Calculated properties

LaGeH [Cmcm]
functional: r2SCAN meta-GGA
λep⟨(ħω)²⟩ with the r²SCAN functional: 427 meV²
ω_log: 19.1 meV

YZrSe2 [R-3m]
functional: r2SCAN meta-GGA
mean imaginary relative permittivity ε″ due to interband transitions in the 800–2500 nm range: 53.9
average C_abs/V of a small sphere in water (λ = 700–1350 nm): 3.4 μm² per μm³
average C_abs/V of a small sphere in water (λ = 400–700 nm): 53.5 μm² per μm³